DFT results

We ran LDA on a neutral O monovacancy (V_O) (site 1 of 5) in MoSnMn2O7 [Cm] (periodic cell with 33 atoms) and found that its avg. 1NN radial relaxation around the defect (+ outward, − inward) is -0.183 Å and its maximum displacement of a host atom from its unrelaxed position is 0.735 Å. When a neutral Ti monovacancy (V_Ti) in TiZrSi2 [Pmn21] (periodic cell with 32 atoms) is calculated with PBE, the avg. 1NN radial relaxation around the defect (+ outward, − inward) is -0.070 Å and the maximum displacement of a host atom from its unrelaxed position is 0.122 Å. We ran PBE on a neutral As monovacancy (V_As) in ZrAs [Fm-3m] (periodic cell with 32 atoms) and found that its avg. 1NN radial relaxation around the defect (+ outward, − inward) is 0.115 Å and its maximum displacement of a host atom from its unrelaxed position is 0.115 Å. We ran PBE on a neutral O monovacancy (v_O) (site 6 of 8) in VTi3O8 [Pm] (periodic cell with 24 atoms) and found that its avg. 1NN radial relaxation around the defect (+ outward, − inward) is 0.197 Å and its maximum displacement of a host atom from its unrelaxed position is 0.471 Å.